Crystal, Case, Theory, Remark, "Electron affinity E_vac − EC (bulk EC, avg. of both faces) [eV]"
a free-standing (001) film of 6 cation layers cut from monoclinic (P21/c) ZrO2, with 2 × (O replaced by NH) on each face per 27 Å² cell, HSE06 on r2SCAN+rVV10 geometries, not checked against measurements; sensitive to the arrangement of H; the k-mesh can miss a band edge, 1.31
free-standing (111) slab of monoclinic (P21/c) HfO2 with 5 cation layers, each face losing 2 O per 49 Å² and gaining 2 F for every O lost, one-shot HSE06 on r2SCAN+rVV10 orbitals and geometries, not checked against measurements; the k-mesh can miss a band edge, 3.53
free-standing (001) slab of antipolar orthorhombic (Pbca) Hf0.5Zr0.5O2 with 6 cation layers, "Miller indices referred to a 10.0 × 5.2 × 5.1 Å cell, alternating Hf and Zr planes, under +1.5% biaxial strain, clean surfaces", one-shot HSE06 on r2SCAN+rVV10 orbitals and geometries, not checked against measurements; the k-mesh can miss a band edge, 3.38